Computed values

According to rev-vdW-DF2, c-[CCCHCH(O)CHCH]* → CCHCH(O)CHCHC* on Ru(10-15) has a C-C distance in the transition state (breaking bond) of 1.95 Å, a magnitude of the transition state's imaginary frequency (rigid slab) of 363 cm-1, a net Bader charge on the adsorbate in the transition state of -1.53 e and a zero-point correction to the forward barrier of -0.09 eV.

According to rev-vdW-DF2, the reaction CCO* → CO* + C* on Mo(110) has a C-C distance in the transition state (breaking bond) of 1.78 Å, a magnitude of the transition state's imaginary frequency (rigid slab) of 389 cm-1, a net Bader charge on the adsorbate in the transition state of -1.27 e and a zero-point correction to the forward barrier of -0.04 eV.

At the rev-vdW-DF2 level, CHCC_ad → CH_ad + C2_ad on O-precovered CoSi2(111) (Si-term., 8.1 O_ad/nm²) (periodic surface cell of 1.12 square nanometres) (remark: the layer has a lower arrangement that the search missed; the barrier may be too high, as the path starts above the reactants' lowest state; the surface itself rearranges; counts from the reactant's rearranged layer; the top may be too high, as its layer is in a higher form than the reactant's; the search may have missed a lower arrangement of the layer; may include a further rebuilding of the surface) shows a C-C distance in the transition state (breaking bond) of 2.07 Å, a magnitude of the transition state's imaginary frequency (rigid slab) of 303 cm-1, a net Bader charge on the adsorbate in the transition state of -2.67 e and a zero-point correction to the forward barrier of -0.05 eV.

According to rev-vdW-DF2, CF3C(O)2CHC(CF3)O* dissociation into CHC(CF3)O* and CF3C(O)O* on Ir(211) has a C-C distance in the transition state (breaking bond) of 2.01 Å, a magnitude of the transition state's imaginary frequency (rigid slab) of 372 cm-1, a net Bader charge on the adsorbate in the transition state of -1.20 e and a zero-point correction to the forward barrier of -0.02 eV.

At the rev-vdW-DF2 level, the reaction CH3C(C)O* → CH3CO* + C* on Rh(111) shows a C-C distance in the transition state (breaking bond) of 1.96 Å, a magnitude of the transition state's imaginary frequency (rigid slab) of 351 cm-1, a net Bader charge on the adsorbate in the transition state of -0.53 e and a zero-point correction to the forward barrier of -0.05 eV.

At the rev-vdW-DF2 level, the reaction CH2C* → CH2* + C* on Ni/Si-terminated NiSi(010) (axes b < a < c) shows a C-C distance in the transition state (breaking bond) of 2.31 Å, a magnitude of the transition state's imaginary frequency (rigid slab) of 301 cm-1, a net Bader charge on the adsorbate in the transition state of -2.35 e and a zero-point correction to the forward barrier of -0.09 eV.

According to rev-vdW-DF2, RuAl(100), Al-terminated: cyclo[CCCHCHCH]* → CHCHCHCC* has a C-C distance in the transition state (breaking bond) of 2.35 Å, a magnitude of the transition state's imaginary frequency (rigid slab) of 320 cm-1, a net Bader charge on the adsorbate in the transition state of -2.52 e and a zero-point correction to the forward barrier of -0.09 eV.

At the rev-vdW-DF2 level, CHC* → CH* + C* on the Si-terminated C49-TiSi2(021) surface (a < c < b) shows a C-C distance in the transition state (breaking bond) of 1.98 Å, a magnitude of the transition state's imaginary frequency (rigid slab) of 447 cm-1, a net Bader charge on the adsorbate in the transition state of -3.04 e and a zero-point correction to the forward barrier of -0.06 eV.